First-principles data

When electron-impact ion-pair formation from gas-phase ZnCl(NH2) giving Zn(NH2)⁺ and Cl⁻ is calculated with CCSD(T)//ωB97X-D3(BJ) (remark: not checked against measurements), the thermochemical threshold at 0 K is 9.08 eV.

We ran r²SCAN with a full core hole on an O atom (neighbours In at 2.06 Å (which has 5 O), In at 2.08 Å (6 O), In at 2.14 Å (6 O)) in amorphous In-Ga oxide (In:Ga = 1:1) (defect-free, quenched sample 4, 1 eV broadening, energy scale calibrated to ZnO's measured peak) (remark: such values missed their lab check; a learned potential made the glass) and found that its E_onset (O K-edge, σ = 0.25 Mb) is 531.40 eV, its normalized first moment of the O K-edge XAS spectrum over 528–548 eV is 538.20 eV, its O K-edge NEXAFS peak position (1st of 4) is 533.2 eV, its O K-edge absorption peak energy (2nd of 4 peaks) is 536.0 eV, its photon energy at the 3rd of 4 O K-edge absorption maxima is 538.4 eV and its O K-edge XAS peak position (4th of 4 peaks) is 546.0 eV.

We ran DFT (PBEsol) on polar orthorhombic Hf0.5Zr0.5O2 (space group 29) with cation-site Sc at 6.25% and compensating O vacancies on 1.56% of the O sublattice ((111) film at -1% biaxial strain, one quasi-random Hf15Zr15Sc2O63 cell, uniform polarization reversal through the tetragonal structure) (remark: the same calculation in r2SCAN+rVV10 missed its lab check; real films switch at far lower fields) and found that its intrinsic coercive field for forward switching, from the steepest slope of the energy path is 12.3 MV/cm and its homogeneous-switching coercive field from the path's steepest slope, backward is 11.1 MV/cm.

When the clean GaN(10-10) surface with an adsorbed Mo_4 cluster (lowest form found, unreacted with the surface) is calculated with r²SCAN+rVV10 (remark: this method missed its lab check; rests on an intact structure that is metastable against reacting with the surface), the binding energy per atom relative to isolated adatoms (positive = bound) is 1.21 eV, the energy required to detach a single atom from the cluster onto the bare surface as an isolated adatom is 1.85 eV, the energy per atom relative to the bulk metal is 2.17 eV, the cluster binding energy per atom with respect to atoms in vacuum (> 0 if bound) is 3.82 eV and the energy cost of dividing into two surface-bound clusters with 2 and 2 atoms is 1.00 eV.